Simulation summary

Compound, Symmetry, Functional, Remark, E_form [eV atom⁻¹]
BAl3P3As, "Pmm2, no. 25", SCAN, doubtful: it includes the strain energy of another functional's geometry, -0.43
Ag3PdCu2Sn2, "Amm2, no. 38", r²SCAN, -, -0.01
Pd2Ag2Al, I4/mmm, HSE, -, -0.60
Ga7P3As2Sb2, R3m, mBEEF, doubtful: it includes the strain energy of another functional's geometry, -0.31
Y2SbTe, "R3m, no. 160", r²SCAN, -, -1.47
Cu2TiP2, "P-3m1, no. 164", GGA-PBEsol, -, -0.57
Li2AcBSe3S, "Cm, no. 8", GGA-PBEsol, -, -1.22
ScHfSnN, "P6_3mc, no. 186", mBEEF, doubtful: it includes the strain energy of another functional's geometry, -1.24
Mg2PtAg, "Pmmm, no. 47", HSE, doubtful: it includes the strain energy of another functional's geometry, -0.60
Ag2Ni2AsP, "P4mm, no. 99", r²SCAN, -, -0.09
La2Cr2O3S2, "I4/mmm, no. 139", GGA-PBEsol, not the ground state, -2.16
SrGeSe2, "Cm, no. 8", r2SCAN-L, -, -1.21
KPbF3, "Pmmn, no. 59", rev-vdW-DF2, doubtful: it includes the strain energy of another functional's geometry, -2.57
Zr4NiPd, P4/mmm, TM, doubtful: it includes the strain energy of another functional's geometry, -0.34
Mg2STe, "R3m, no. 160", DFT-LDA, doubtful: it includes the strain energy of another functional's geometry, -1.11
Ga7N3Sb4, "R3, no. 146", rSCAN, doubtful: it includes the strain energy of another functional's geometry, -0.07
VMoSi, "Ima2, no. 46", TPSS, doubtful: it includes the strain energy of another functional's geometry, -0.42
YRu2Sb2, "I4/mmm, no. 139", PET-OMat-S (machine-learned potential), -, -0.35
Bi2S2Te, C2/m, r2SCAN+D3(BJ), -, -0.35
V2AgPd5, I4/mmm, r²SCAN, not the ground state, -0.19
Y3BiO7, "Cmcm, no. 63", GGA-PBEsol, -, -2.82
KScCdF6, "P312, no. 149", PET-MAD-S 1.6 (machine-learned potential), -, -3.42
Rh2CuGe, "Fm-3m, no. 225", GGA-PBEsol, -, -0.40
V4SiTe8, "F-43m, no. 216", DFT-LDA, doubtful: it includes the strain energy of another functional's geometry, -0.28
NbIr2, "I4/mmm, no. 139", DFT-LDA, -, -0.15
HgMgS2, P3m1, GGA-PBEsol, -, -0.79
WVN, "C2/m, no. 12", SevenNet-0 (machine-learned potential), -, -0.52
InGa2Al3N6, "P3m1, no. 156", DFT-LDA, -, -1.12
ZnCd3Te4, "P3m1, no. 156", TM, -, -0.32
CaPb3Se4, "Cmmm, no. 65", PET-MAD-S 1.6 (machine-learned potential), -, -1.08
InGa2, "R-3m, no. 166", OFR2, -, 0.09
Ba2NbS2Se2, "I4/mmm, no. 139", DFT-LDA, -, -1.73